Q: What does r2SCAN+U give for monoclinic FeTiF6 [C2, No. 5]?
A: The average Bader volume of Fe is 9.7 Å^3, the average Bader volume of Ti is 6.5 Å^3 and the average Bader volume of F is 14.2 Å^3.

Q: What does DFT (r2SCAN) give for hexagonal Co13Rh3 [P-6m2, No. 187]?
A: The average Bader volume of Co is 10.7 Å^3 and the average Bader volume of Rh is 15.0 Å^3.

Q: What does DFT (r2SCAN) give for rhombohedral BaIn2Sn9 [R-3m, No. 166]?
A: The average Bader volume of Ba is 31.5 Å^3, the average Bader volume of In is 31.3 Å^3 and the average Bader volume of Sn is 30.4 Å^3.

Task: estimate the r2SCAN+rVV10 result for Tl2MgTe2 [Ibam].
Answer: average Bader volume of Tl 34.1 Å^3, average Bader volume of Mg 6.9 Å^3 and average Bader volume of Te 48.4 Å^3

Q: What does r2SCAN+rVV10 give for CsCeAgS3 [Cmcm]?
A: The average Bader volume of Cs is 36.4 Å^3, the average Bader volume of Ag is 19.6 Å^3, the average Bader volume of Ce is 18.4 Å^3 and the average Bader volume of S is 30.1 Å^3.

Task: estimate the DFT (r2SCAN) result for La2InSn8 [P4/mmm].
Answer: average Bader volume of La 23.1 Å^3, average Bader volume of In 28.4 Å^3 and average Bader volume of Sn 30.4 Å^3

Task: estimate the DFT (r2SCAN) result for monoclinic Y4CoSe3 [P2/c, No. 13].
Answer: average Bader volume of Y 16.4 Å^3, average Bader volume of Co 30.1 Å^3 and average Bader volume of Se 32.6 Å^3

Q: What does r2SCAN+rVV10 give for orthorhombic Al3S3I [Pnma, No. 62]?
A: The average Bader volume of Al is 6.9 Å^3, the average Bader volume of S is 33.8 Å^3 and the average Bader volume of I is 48.3 Å^3.

Q: What does DFT (r2SCAN) give for SrMg2InSn [I4mm]?
A: The average Bader volume of Sr is 22.2 Å^3, the average Bader volume of Mg is 9.0 Å^3, the average Bader volume of In is 48.8 Å^3 and the average Bader volume of Sn is 50.8 Å^3.

Q: What does r2SCAN+rVV10 give for monoclinic La6C2N [C2/m, No. 12]?
A: The average Bader volume of La is 32.1 Å^3, the average Bader volume of C is 17.8 Å^3 and the average Bader volume of N is 14.7 Å^3.

Q: What does r2SCAN+rVV10 give for C10H26Cl2N6NiO8 [P-1]?
A: The average Bader volume of N is 13.6 Å^3, the average Bader volume of H is 3.8 Å^3, the average Bader volume of Ni is 8.8 Å^3, the average Bader volume of C is 7.8 Å^3, the average Bader volume of O is 17.0 Å^3 and the average Bader volume of Cl is 34.5 Å^3.

Task: estimate the r2SCAN+U result for monoclinic Mn3Ti5O16 [Cm, No. 8].
Answer: average Bader volume of Mn 6.8 Å^3, average Bader volume of Ti 6.8 Å^3 and average Bader volume of O 12.9 Å^3

Q: What does DFT (r2SCAN) give for Hf8Pd3Ag [P4/mmm]?
A: The average Bader volume of Hf is 17.5 Å^3, the average Bader volume of Pd is 22.3 Å^3 and the average Bader volume of Ag is 23.2 Å^3.

Q: What does DFT (r2SCAN) give for tetragonal Ta4CrRu3 [P4/mmm, No. 123]?
A: The average Bader volume of Ta is 14.1 Å^3, the average Bader volume of Cr is 12.7 Å^3 and the average Bader volume of Ru is 18.1 Å^3.

Q: What does DFT (r2SCAN) give for trigonal Sr2PdAl6 [P-3m1, No. 164]?
A: The average Bader volume of Sr is 18.8 Å^3, the average Bader volume of Pd is 30.1 Å^3 and the average Bader volume of Al is 20.5 Å^3.

Q: What does DFT (r2SCAN) give for monoclinic Ca3P14 [P21/c, No. 14]?
A: The average Bader volume of Ca is 15.2 Å^3 and the average Bader volume of P is 24.4 Å^3.

Task: estimate the DFT (r2SCAN) result for Zr2Pd9Ag [P4/mmm].
Answer: average Bader volume of Zr 12.3 Å^3, average Bader volume of Pd 16.7 Å^3 and average Bader volume of Ag 15.7 Å^3

Q: What does r2SCAN+rVV10 give for C7H4O3S [P21/c]?
A: The average Bader volume of C is 9.2 Å^3, the average Bader volume of H is 5.1 Å^3, the average Bader volume of O is 16.5 Å^3 and the average Bader volume of S is 24.4 Å^3.

Q: What does DFT (r2SCAN) give for rhombohedral Cu2ZnO4 [R3m, No. 160]?
A: The average Bader volume of Cu is 8.3 Å^3, the average Bader volume of Zn is 9.2 Å^3 and the average Bader volume of O is 11.3 Å^3.

Task: estimate the r2SCAN+rVV10 result for monoclinic La4GeP2S [P2/m, No. 10].
Answer: average Bader volume of La 22.9 Å^3, average Bader volume of Ge 35.3 Å^3, average Bader volume of P 32.6 Å^3 and average Bader volume of S 30.5 Å^3

Q: What does r2SCAN+rVV10 give for RbKSnCl4 [I4mm]?
A: The average Bader volume of Rb is 31.4 Å^3, the average Bader volume of K is 24.4 Å^3, the average Bader volume of Sn is 20.4 Å^3 and the average Bader volume of Cl is 37.4 Å^3.

Q: What does r2SCAN+U give for monoclinic AcCo4O8 [C2/m, No. 12]?
A: The average Bader volume of Co is 7.0 Å^3, the average Bader volume of Ac is 25.2 Å^3 and the average Bader volume of O is 13.0 Å^3.

Q: What does DFT (r2SCAN) give for SrCdGe [Pnma]?
A: The average Bader volume of Sr is 20.1 Å^3, the average Bader volume of Cd is 24.8 Å^3 and the average Bader volume of Ge is 31.9 Å^3.

Q: What does DFT (r2SCAN) give for monoclinic La3Pd3Ag [C2/m, No. 12]?
A: The average Bader volume of La is 23.7 Å^3, the average Bader volume of Pd is 26.7 Å^3 and the average Bader volume of Ag is 22.3 Å^3.